Calculated properties

PBEsol gives a single Ru adatom on Pt(111) under 1.5% of biaxial tension (remark: the same calculation in r2SCAN+rVV10 missed its lab check on metal adatoms) an adsorption energy from the free atom (negative if bound) of -5.542 eV.

r2SCAN+rVV10 gives an isolated Co adatom on Al(111) with 25% Ta in the top layer (remark: this method missed its lab check on metal adatoms; the adatom is metastable, as it's lower once it enters or rearranges the surface; functionals disagree on its spin; the added element's arrangement is assumed) an adsorption energy from the free atom (negative if bound) of -3.230 eV.